Relaxed structures from a DFT study of interstitial B at the Si core of the Frank partial of vacancy type in SiC (P63mc)

They can include metastable forms and reference structures, such as a clean host or a free molecule. Learned potentials proposed many of the starting structures, and made any amorphous part.

The defect in the dipole's cell (BC360Si360, charge +3), relaxed in r2SCAN:
721
Lattice="15.9459 -19.0004 0.0069 16.0182 19.0004 0.1043 0 0 12.3107" pbc="T T T"
Si 19.47 -8.438 0.046
C 14.19 -6.491 0.047
C 21.252 -8.99 0.052
Si 24.795 -8.035 0.07
C 19.477 -6.546 0.066
C 24.793 -6.149 0.075
Si 15.973 -5.936 0.062
Si 21.23 -5.875 0.066
C 16.02 -4.063 0.093
C 21.247 -4 0.082
C 10.706 -3.709 0.063
Si 17.776 -3.448 0.091
Si 12.543 -3.338 0.095
C 17.856 -1.571 0.117
Si 16.11 -0.938 0.136
Si 21.336 -0.939 0.104
C 8.99 2.866 0.117
C 19.481 3.421 0.13
Si 10.731 3.748 0.148
Si 21.23 4.006 0.104
Si 16.018 4.062 0.134
C 10.689 5.608 0.112
Si 7.119 5.748 0.065
C 21.274 5.85 0.099
C 16.008 5.931 0.113
Si 12.454 6.377 0.112
Si 17.763 6.577 0.103
C 7.127 7.66 0.065
C 12.466 8.257 0.094
C 17.768 8.464 0.086
Si 10.657 8.683 0.085
Si 15.989 9.08 0.087
C 10.659 10.571 0.068
C 12.689 -1.512 0.173
Si 10.976 -0.87 0.226
C 16.108 0.928 0.16
C 21.182 0.888 0.185
Si 14.371 1.552 0.187
Si 19.457 1.556 0.152
C 14.288 3.411 0.15
C 11.043 0.919 0.284
Si 9.221 1.025 0.393
Si 6.359 0.231 1.224
C 7.997 -3.319 1.407
Si 4.461 -2.305 1.422
C 4.497 -0.357 1.35
Si 0.803 0.326 1.437
C 16.789 -16.752 1.478
C 18.621 -14.198 1.523
C 13.236 -14.039 1.51
Si 15.039 -13.486 1.519
Si 20.411 -13.517 1.549
C 15.042 -11.571 1.545
C 9.727 -11.107 1.522
Si 13.288 -10.823 1.539
C 7.943 -8.392 1.505
Si 11.512 -8.149 1.54
C 6.164 -5.676 1.479
Si 7.969 -5.224 1.464
C 2.631 -2.902 1.452
Si 24.262 -1.095 1.53
C 25.217 0.499 1.456
Si 27.192 0.548 1.525
C 6.353 2.287 1.48
Si 2.674 2.879 1.474
C 20.402 -11.584 1.575
Si 18.609 -10.997 1.562
C 18.596 -9.094 1.58
C 13.263 -8.934 1.556
C 23.923 -8.738 1.604
Si 16.825 -8.461 1.575
Si 22.116 -8.304 1.596
C 16.837 -6.571 1.599
C 22.114 -6.425 1.61
C 11.515 -6.269 1.556
Si 18.597 -5.949 1.605
Si 13.333 -5.835 1.588
Si 23.856 -5.699 1.612
C 18.628 -4.071 1.629
C 13.392 -3.985 1.631
C 23.825 -3.845 1.62
Si 15.171 -3.422 1.638
Si 20.365 -3.437 1.611
Si 9.814 -3.011 1.605
Si 25.508 -2.978 1.607
C 29.113 -2.932 1.583
C 20.45 -1.57 1.628
C 30.897 -0.306 1.558
C 27.371 2.524 1.585
Si 29.204 3.031 1.59
Si 8.039 3.309 1.63
Si 23.893 3.785 1.586
C 8.031 5.222 1.617
C 23.93 5.625 1.604
C 18.638 5.932 1.646
Si 25.756 6.002 1.609
Si 9.776 6.099 1.643
Si 15.12 6.539 1.649
Si 20.407 6.517 1.632
C 9.796 7.987 1.627
Si 7.981 8.376 1.606
C 15.123 8.424 1.63
C 20.417 8.39 1.62
Si 23.994 8.724 1.614
Si 13.328 8.942 1.629
Si 18.653 9.081 1.622
C 13.32 10.843 1.61
C 18.642 10.975 1.607
Si 11.513 11.296 1.605
Si 22.201 11.417 1.603
Si 16.859 11.634 1.606
C 11.499 13.216 1.596
C 16.843 13.555 1.59
Si 13.225 14.084 1.591
Si 18.642 14.174 1.581
Si 14.982 16.753 1.569
C 15.272 -1.556 1.68
Si 13.54 -0.916 1.711
Si 18.679 -0.947 1.656
C 13.565 0.926 1.742
C 18.65 0.919 1.695
Si 16.912 1.565 1.698
Si 21.939 1.552 1.675
C 11.677 3.323 1.699
C 22.09 3.345 1.66
C 16.886 3.438 1.677
Si 13.403 3.993 1.686
Si 18.62 4.067 1.66
C 13.371 5.843 1.656
C 9.949 -1.18 1.794
Si 11.822 1.508 1.798
C 8.765 -0.069 2.042
C 7.284 -0.56 2.61
Si 7.181 -2.51 2.901
Si 3.575 0.307 2.922
C 14.05 -16.691 3.02
Si 15.89 -16.094 3.023
Si 8.845 -7.85 3.043
C 8.83 -5.953 3.021
Si 5.314 -4.947 3.01
C 5.347 -3.004 2.971
C 1.725 -0.324 2.964
Si 24.591 1.278 3.048
C 3.592 2.239 3.004
Si 5.41 2.909 3.028
C 15.917 -14.172 3.053
Si 17.72 -13.554 3.066
Si 12.391 -13.295 3.051
C 17.718 -11.635 3.095
C 12.382 -11.388 3.073
Si 15.944 -10.97 3.089
Si 21.265 -10.884 3.121
Si 10.637 -10.571 3.064
C 15.933 -9.076 3.108
C 21.251 -8.989 3.129
C 10.597 -8.684 3.073
Si 14.175 -8.37 3.101
Si 19.47 -8.437 3.125
Si 24.797 -8.037 3.143
C 14.19 -6.492 3.125
C 19.476 -6.541 3.144
C 24.797 -6.153 3.142
Si 15.973 -5.936 3.141
Si 21.227 -5.874 3.149
Si 10.657 -5.573 3.094
Si 26.529 -5.278 3.14
C 10.706 -3.71 3.141
Si 22.958 -3.33 3.149
C 26.498 -3.335 3.136
Si 28.174 -2.34 3.119
C 23.15 -1.214 3.145
C 28.058 -0.27 3.079
Si 29.987 0.362 3.096
C 24.703 3.081 3.127
Si 26.57 3.338 3.127
C 5.386 4.875 3.08
C 26.604 5.242 3.148
Si 7.119 5.748 3.143
Si 23.076 6.325 3.148
C 7.127 7.66 3.142
C 10.661 10.57 3.145
C 21.304 10.843 3.144
C 15.975 10.981 3.148
Si 14.177 11.55 3.146
Si 19.538 11.588 3.142
C 14.15 13.494 3.131
C 19.529 13.505 3.124
Si 15.935 14.186 3.126
C 15.907 16.117 3.108
Si 17.736 16.75 3.093
C 16.022 -4.062 3.173
C 21.232 -3.977 3.166
Si 17.778 -3.448 3.177
Si 12.542 -3.338 3.174
C 17.865 -1.569 3.209
Si 21.195 -1.041 3.193
Si 16.113 -0.939 3.222
B 22.771 0.444 3.207
C 21.176 0.856 3.244
Si 19.437 1.566 3.226
C 8.99 2.866 3.195
C 14.291 3.41 3.23
C 19.486 3.415 3.203
Si 10.731 3.748 3.226
Si 21.229 4.008 3.19
Si 16.021 4.061 3.216
C 10.688 5.608 3.19
C 21.275 5.847 3.171
C 16.009 5.93 3.192
Si 12.454 6.377 3.191
Si 17.764 6.576 3.183
C 23.078 8.193 3.152
C 12.466 8.257 3.171
C 17.769 8.463 3.164
Si 10.658 8.683 3.163
Si 21.321 8.958 3.156
Si 15.989 9.08 3.165
C 12.688 -1.512 3.252
Si 10.976 -0.87 3.304
C 16.118 0.928 3.251
Si 14.375 1.551 3.273
C 11.042 0.918 3.363
Si 9.221 1.025 3.471
Si 6.359 0.231 4.301
C 4.496 -0.357 4.427
Si 7.968 -5.224 4.541
C 7.997 -3.319 4.484
C 2.631 -2.902 4.529
Si 4.461 -2.305 4.5
Si 0.807 0.326 4.513
C 16.792 -16.751 4.556
C 18.622 -14.198 4.6
C 13.237 -14.039 4.588
Si 15.042 -13.485 4.597
Si 20.411 -13.516 4.626
C 15.041 -11.571 4.623
C 9.727 -11.11 4.601
Si 18.609 -10.996 4.64
Si 13.286 -10.826 4.617
C 13.262 -8.936 4.634
C 7.944 -8.392 4.581
Si 11.511 -8.15 4.618
C 11.515 -6.269 4.634
C 6.164 -5.676 4.556
C 30.906 -0.305 4.634
C 25.335 0.451 4.593
Si 27.283 0.523 4.632
C 6.352 2.287 4.557
Si 2.676 2.88 4.551
Si 14.986 16.753 4.646
C 20.403 -11.584 4.652
C 18.597 -9.093 4.658
C 23.923 -8.737 4.679
Si 16.826 -8.461 4.653
Si 22.117 -8.305 4.672
C 16.839 -6.57 4.677
C 22.115 -6.425 4.683
Si 18.599 -5.947 4.688
Si 13.333 -5.835 4.666
Si 23.859 -5.704 4.676
C 18.633 -4.068 4.713
C 13.392 -3.986 4.709
C 23.832 -3.852 4.671
Si 15.171 -3.423 4.718
Si 20.371 -3.431 4.73
Si 9.814 -3.012 4.683
Si 25.519 -2.993 4.674
C 29.117 -2.934 4.66
Si 24.281 -1.114 4.706
C 27.387 2.518 4.664
Si 29.22 3.033 4.67
Si 8.039 3.309 4.708
C 22.089 3.344 4.716
Si 23.879 3.784 4.661
C 8.03 5.222 4.694
C 23.93 5.62 4.686
C 13.371 5.843 4.734
C 18.642 5.928 4.723
Si 25.752 6.001 4.685
Si 9.776 6.099 4.721
Si 15.121 6.539 4.728
Si 20.411 6.511 4.714
C 9.796 7.987 4.704
Si 7.981 8.376 4.683
C 15.123 8.423 4.708
C 20.419 8.386 4.697
Si 23.994 8.724 4.691
Si 13.328 8.942 4.706
Si 18.654 9.08 4.699
C 13.32 10.843 4.688
C 18.643 10.975 4.684
Si 11.513 11.296 4.683
Si 22.201 11.417 4.681
Si 16.859 11.633 4.684
C 11.499 13.217 4.673
C 16.843 13.555 4.667
Si 13.227 14.082 4.668
Si 18.642 14.174 4.659
C 15.272 -1.557 4.761
C 20.468 -1.559 4.77
Si 13.54 -0.917 4.79
Si 18.695 -0.946 4.76
C 13.565 0.925 4.822
C 18.705 0.922 4.789
Si 22.008 1.542 4.788
Si 16.942 1.565 4.788
C 11.678 3.323 4.776
C 16.896 3.437 4.756
Si 13.404 3.993 4.765
Si 18.631 4.063 4.751
C 9.948 -1.18 4.872
Si 11.822 1.508 4.877
C 8.763 -0.069 5.12
C 7.283 -0.56 5.688
C 5.346 -3.004 6.049
Si 7.18 -2.51 5.979
C 1.726 -0.324 6.043
Si 3.575 0.307 6
C 14.058 -16.691 6.1
Si 15.895 -16.094 6.102
C 15.92 -14.171 6.131
Si 17.722 -13.554 6.143
Si 12.391 -13.304 6.131
Si 10.635 -10.57 6.142
C 10.597 -8.684 6.15
Si 8.845 -7.849 6.12
C 8.83 -5.953 6.098
Si 5.313 -4.947 6.088
Si 24.867 1.267 6.147
C 3.592 2.239 6.082
Si 5.41 2.909 6.106
C 17.719 -11.635 6.172
C 12.375 -11.396 6.152
Si 15.945 -10.969 6.167
Si 21.265 -10.884 6.199
C 15.934 -9.075 6.186
C 21.252 -8.99 6.206
Si 14.176 -8.369 6.179
Si 19.471 -8.437 6.203
Si 24.797 -8.037 6.218
C 14.191 -6.492 6.203
C 19.479 -6.544 6.222
C 24.795 -6.151 6.213
Si 15.974 -5.935 6.219
Si 21.233 -5.873 6.231
Si 10.657 -5.573 6.172
Si 26.529 -5.276 6.219
C 21.255 -3.996 6.247
C 10.705 -3.71 6.218
Si 22.992 -3.321 6.233
C 26.498 -3.334 6.215
Si 28.184 -2.344 6.2
C 23.178 -1.407 6.216
C 28.113 -0.272 6.174
Si 30.007 0.357 6.182
C 24.655 3.044 6.211
Si 26.604 3.326 6.216
C 5.386 4.875 6.158
C 26.587 5.228 6.227
Si 7.119 5.749 6.22
C 21.282 5.84 6.25
Si 23.077 6.331 6.228
C 7.128 7.66 6.219
C 23.078 8.197 6.228
C 12.466 8.257 6.249
C 17.769 8.462 6.241
Si 10.658 8.683 6.241
Si 21.322 8.959 6.233
Si 15.99 9.08 6.243
C 10.66 10.571 6.223
C 21.304 10.844 6.222
C 15.976 10.981 6.226
Si 14.177 11.55 6.224
Si 19.538 11.588 6.22
C 14.15 13.494 6.209
C 19.529 13.506 6.201
Si 15.935 14.186 6.204
C 15.908 16.117 6.186
Si 17.736 16.751 6.171
C 16.023 -4.062 6.251
Si 17.779 -3.446 6.259
Si 12.541 -3.339 6.252
C 17.864 -1.569 6.291
C 12.687 -1.513 6.33
Si 16.117 -0.94 6.302
Si 21.38 -0.93 6.293
C 16.127 0.927 6.326
Si 14.382 1.551 6.348
Si 19.552 1.561 6.332
C 8.989 2.866 6.272
C 14.294 3.41 6.306
C 19.5 3.418 6.286
Si 10.73 3.748 6.303
Si 21.247 3.992 6.292
Si 16.026 4.06 6.294
C 10.688 5.608 6.267
C 16.011 5.93 6.268
Si 12.454 6.377 6.268
Si 17.766 6.574 6.261
Si 10.974 -0.87 6.381
C 11.041 0.918 6.44
C 21.364 0.91 6.372
Si 9.219 1.025 6.549
Si 6.358 0.231 7.379
C 4.496 -0.357 7.506
C 16.793 -16.751 7.635
C 6.163 -5.676 7.634
Si 7.968 -5.224 7.619
C 7.996 -3.319 7.562
C 2.63 -2.902 7.607
Si 4.461 -2.305 7.578
Si 0.81 0.325 7.596
C 6.352 2.287 7.635
Si 2.676 2.88 7.63
C 18.623 -14.198 7.678
C 13.239 -14.039 7.666
Si 15.043 -13.485 7.674
Si 20.412 -13.516 7.704
C 15.042 -11.57 7.7
C 20.403 -11.584 7.729
C 9.73 -11.105 7.679
Si 18.61 -10.997 7.718
Si 13.286 -10.825 7.695
C 18.598 -9.094 7.735
C 13.263 -8.936 7.709
Si 16.828 -8.459 7.731
C 7.944 -8.39 7.659
Si 11.511 -8.149 7.695
C 11.515 -6.269 7.711
Si 13.333 -5.835 7.743
C 29.118 -2.936 7.742
Si 24.249 -1.124 7.745
C 30.914 -0.306 7.72
C 25.372 0.416 7.661
Si 27.293 0.513 7.72
C 27.389 2.515 7.748
C 16.843 13.555 7.745
Si 13.225 14.082 7.748
Si 18.641 14.174 7.737
Si 14.988 16.753 7.726
C 23.926 -8.739 7.757
Si 22.118 -8.308 7.751
C 16.842 -6.568 7.754
C 22.118 -6.434 7.763
Si 18.605 -5.942 7.764
Si 23.865 -5.715 7.762
C 18.645 -4.063 7.787
C 13.392 -3.986 7.786
C 23.847 -3.887 7.762
Si 15.171 -3.423 7.795
Si 20.39 -3.41 7.791
Si 9.813 -3.012 7.761
Si 25.511 -2.993 7.761
C 15.27 -1.557 7.836
C 20.499 -1.54 7.813
Si 18.728 -0.944 7.825
Si 29.22 3.032 7.751
Si 8.038 3.31 7.785
C 16.899 3.437 7.832
C 22.095 3.351 7.83
Si 23.872 3.808 7.782
Si 13.405 3.992 7.84
Si 18.635 4.06 7.828
C 8.031 5.222 7.772
C 23.935 5.64 7.758
C 13.371 5.843 7.81
C 18.643 5.929 7.8
Si 25.755 6.006 7.777
Si 9.776 6.099 7.798
Si 15.121 6.539 7.804
Si 20.413 6.51 7.791
C 9.797 7.986 7.782
Si 7.983 8.376 7.761
C 15.123 8.424 7.785
C 20.419 8.386 7.773
Si 23.995 8.727 7.769
Si 13.328 8.942 7.784
Si 18.654 9.08 7.776
C 13.32 10.843 7.766
C 18.643 10.975 7.762
Si 11.512 11.296 7.762
Si 22.201 11.417 7.759
Si 16.859 11.633 7.761
C 11.497 13.217 7.753
C 9.947 -1.18 7.949
Si 13.539 -0.917 7.866
C 13.564 0.925 7.894
C 18.72 0.923 7.856
Si 16.959 1.564 7.855
C 11.678 3.323 7.853
Si 11.822 1.508 7.952
Si 22.21 1.514 8.008
C 8.762 -0.069 8.197
C 7.283 -0.56 8.766
C 5.346 -3.004 9.127
Si 7.18 -2.51 9.056
C 1.727 -0.324 9.123
Si 3.575 0.307 9.08
Si 24.506 1.276 9.082
C 14.055 -16.692 9.18
Si 15.891 -16.094 9.181
C 15.919 -14.171 9.209
Si 17.721 -13.554 9.221
Si 12.392 -13.294 9.21
C 17.718 -11.635 9.249
C 12.384 -11.387 9.23
Si 15.944 -10.97 9.244
Si 10.64 -10.567 9.221
C 10.598 -8.681 9.228
Si 8.845 -7.849 9.198
C 8.83 -5.953 9.176
Si 10.657 -5.573 9.249
Si 5.313 -4.946 9.166
C 3.593 2.239 9.16
Si 5.41 2.909 9.184
C 5.386 4.875 9.236
Si 21.266 -10.885 9.277
C 15.934 -9.075 9.263
C 21.252 -8.993 9.284
Si 14.176 -8.369 9.256
Si 19.472 -8.438 9.28
Si 24.799 -8.041 9.3
C 14.192 -6.491 9.279
C 19.479 -6.545 9.3
C 24.8 -6.163 9.3
Si 15.975 -5.935 9.296
Si 21.232 -5.872 9.303
Si 26.526 -5.274 9.3
C 16.025 -4.062 9.327
C 21.253 -3.998 9.319
C 10.705 -3.71 9.296
Si 17.783 -3.444 9.328
Si 12.541 -3.338 9.328
Si 22.989 -3.321 9.3
C 26.498 -3.335 9.299
Si 28.177 -2.343 9.281
C 23.16 -1.413 9.287
C 28.101 -0.275 9.258
Si 29.998 0.357 9.263
C 8.989 2.867 9.349
C 24.71 3.093 9.282
Si 26.564 3.332 9.296
C 26.607 5.245 9.303
C 10.689 5.608 9.344
Si 7.12 5.749 9.298
C 21.277 5.848 9.332
C 16.01 5.93 9.345
Si 23.073 6.336 9.306
Si 12.455 6.377 9.345
Si 17.765 6.576 9.336
C 7.128 7.66 9.297
C 23.077 8.202 9.306
C 12.468 8.256 9.326
C 17.769 8.463 9.318
Si 10.659 8.682 9.319
Si 21.321 8.96 9.31
Si 15.99 9.08 9.32
C 10.663 10.567 9.302
C 21.303 10.845 9.299
C 15.975 10.982 9.304
Si 14.176 11.551 9.302
Si 19.538 11.588 9.298
C 14.149 13.494 9.289
C 19.529 13.506 9.279
Si 15.934 14.186 9.283
C 15.907 16.117 9.267
Si 17.736 16.751 9.25
C 17.869 -1.568 9.354
C 12.686 -1.513 9.406
Si 16.121 -0.939 9.371
Si 21.357 -0.919 9.363
C 16.123 0.927 9.389
Si 14.38 1.551 9.418
Si 19.534 1.555 9.414
C 14.292 3.41 9.382
C 19.491 3.42 9.368
Si 10.73 3.748 9.38
Si 21.24 3.996 9.363
Si 16.024 4.06 9.368
Si 10.974 -0.87 9.458
C 11.041 0.918 9.516
C 21.275 0.912 9.477
Si 9.219 1.025 9.626
Si 6.359 0.231 10.457
C 7.997 -3.319 10.64
C 4.497 -0.357 10.584
C 16.791 -16.752 10.713
C 13.237 -14.039 10.743
C 7.943 -8.39 10.737
C 6.164 -5.676 10.712
Si 7.968 -5.224 10.697
C 2.631 -2.902 10.685
Si 4.461 -2.305 10.656
Si 0.805 0.325 10.674
C 25.266 0.458 10.661
C 6.353 2.287 10.713
Si 2.675 2.88 10.708
C 18.622 -14.198 10.756
Si 15.04 -13.486 10.752
Si 20.411 -13.517 10.782
C 15.042 -11.571 10.778
C 20.403 -11.584 10.808
C 9.731 -11.101 10.756
Si 18.609 -10.997 10.795
Si 13.288 -10.822 10.773
C 18.597 -9.095 10.812
C 13.263 -8.933 10.788
C 23.925 -8.739 10.838
Si 16.827 -8.46 10.808
Si 22.117 -8.308 10.828
Si 11.511 -8.149 10.773
C 16.839 -6.569 10.832
C 22.117 -6.434 10.84
C 11.515 -6.268 10.789
Si 18.602 -5.944 10.839
Si 13.333 -5.835 10.82
Si 23.862 -5.711 10.838
C 23.841 -3.884 10.841
Si 9.814 -3.012 10.839
Si 25.501 -2.981 10.837
C 29.114 -2.934 10.822
Si 24.234 -1.108 10.799
C 30.905 -0.307 10.8
Si 27.207 0.534 10.762
C 27.375 2.519 10.819
Si 29.204 3.03 10.825
Si 23.882 3.811 10.829
C 8.031 5.222 10.85
C 23.934 5.646 10.833
Si 25.759 6.009 10.845
Si 7.983 8.376 10.839
Si 23.995 8.726 10.847
C 13.319 10.843 10.844
C 18.642 10.976 10.84
Si 11.512 11.297 10.839
Si 22.201 11.417 10.836
Si 16.859 11.634 10.839
C 11.496 13.217 10.832
C 16.843 13.555 10.823
Si 13.224 14.084 10.827
Si 18.642 14.174 10.814
Si 14.983 16.753 10.806
C 18.639 -4.067 10.862
C 13.392 -3.985 10.862
Si 15.171 -3.422 10.869
Si 20.383 -3.417 10.857
C 15.27 -1.556 10.908
C 20.479 -1.554 10.885
Si 13.539 -0.916 10.94
Si 18.712 -0.945 10.894
C 18.666 0.92 10.924
Si 16.93 1.564 10.928
Si 8.039 3.309 10.863
C 11.677 3.323 10.93
C 16.888 3.438 10.909
C 22.092 3.357 10.903
Si 13.403 3.992 10.917
Si 18.625 4.064 10.897
C 13.371 5.843 10.888
C 18.639 5.932 10.878
Si 9.776 6.099 10.876
Si 15.121 6.539 10.881
Si 20.409 6.515 10.866
C 9.797 7.985 10.86
C 15.123 8.424 10.863
C 20.418 8.39 10.852
Si 13.328 8.942 10.862
Si 18.653 9.081 10.854
C 9.948 -1.18 11.027
C 13.564 0.926 10.968
Si 11.822 1.508 11.028
Si 22.155 1.518 11.052
C 8.764 -0.069 11.275
C 7.284 -0.56 11.844
Si 7.181 -2.51 12.134
Si 24.474 1.289 12.126
Si 5.314 -4.947 12.243
C 5.347 -3.004 12.204
C 1.725 -0.325 12.2
Si 3.575 0.306 12.157
C 3.592 2.239 12.237
C 14.047 -16.691 12.255
Si 15.887 -16.095 12.257
C 15.917 -14.172 12.286
Si 17.719 -13.555 12.299
Si 12.39 -13.295 12.285
C 17.718 -11.635 12.327
C 12.383 -11.387 12.307
Si 15.944 -10.97 12.322
Si 10.639 -10.569 12.298
C 15.933 -9.075 12.341
C 10.598 -8.682 12.307
Si 14.175 -8.369 12.334
Si 8.845 -7.849 12.276
C 8.83 -5.953 12.254
Si 10.657 -5.573 12.327
C 28.05 -0.266 12.32
Si 29.975 0.36 12.334
Si 5.41 2.909 12.261
C 24.703 3.096 12.347
C 5.386 4.874 12.314
C 15.907 16.117 12.343
Si 17.736 16.75 12.327
Si 21.265 -10.884 12.355
Si 26.525 -5.272 12.377
Si 22.979 -3.313 12.369
C 26.488 -3.334 12.376
Si 28.164 -2.335 12.356
C 23.143 -1.405 12.365
Si 26.558 3.331 12.361
C 26.604 5.244 12.379
Si 23.075 6.331 12.381
C 23.077 8.198 12.385
Si 21.321 8.96 12.388
C 21.304 10.845 12.377
C 15.975 10.982 12.381
Si 14.177 11.551 12.379
Si 19.538 11.588 12.375
C 14.15 13.494 12.366
C 19.529 13.506 12.357
Si 15.934 14.186 12.36
